r2SCAN predicts that tetragonal In$_2$S$_2$Te (I4$_1$md) has an effective mass of electrons of 0.25 mₑ.
SOGGA gives Zn3CdSeS2Te (Cm) an effective mass of electrons of 0.11 mₑ.
r2SCAN predicts that InGa4AlNP5 (Cm) has an effective mass of electrons of 0.11 mₑ.
PBEsol+U predicts that orthorhombic ordered Sn$_{0.5}$Si$_{0.5}$O$_2$ (C222$_1$) has an effective mass of electrons of 0.55 mₑ.
PBEsol gives monoclinic Pb$_2$Li$_2$S$_3$ (C2/m) an effective mass of electrons of 0.25 mₑ.
TASK gives monoclinic ordered BaMgTe$_{1.5}$Se$_{0.5}$ (Pm) (remark: doubtful) an effective mass of electrons of 0.53 mₑ.
HSE06 predicts that Cd2Ge2PSbAs2 (C2) has an effective mass of electrons of 0.04 mₑ.
PBEsol predicts that monoclinic AlGaNAs (Cc) has an effective mass of electrons of 0.11 mₑ.
PBEsol gives monoclinic AlIn$_2$Cu$_3$O$_6$ (C2/m) an effective mass of electrons of 0.54 mₑ.
r2SCAN+D3(BJ) predicts that monoclinic Po$_3$TeCl$_4$ (Cm) has an effective mass of electrons of 0.26 mₑ.
MS1 gives hexagonal ZnNaP (P$\bar{6}$m2) (remark: doubtful) an effective mass of electrons of 0.42 mₑ.
PBEsol+U predicts that monoclinic Cu$_2$MgSiO$_3$Se (Cm) has an effective mass of electrons of 0.31 mₑ.
PBEsol gives Li2TiF6 (P-31m) (remark: doubtful) an effective mass of electrons of 9.06 mₑ.
PBEsol gives orthorhombic ordered In$_2$S$_2$Te$_{0.5}$Se$_{0.5}$ (Imm2) an effective mass of electrons of 0.23 mₑ.
PBEsol+U predicts that orthorhombic SnBa$_2$OS$_3$ (Immm) has an effective mass of electrons of 0.30 mₑ.
PBEsol gives rhombohedral ThSrF$_6$ (R$\bar{3}$) an effective mass of electrons of 0.66 mₑ.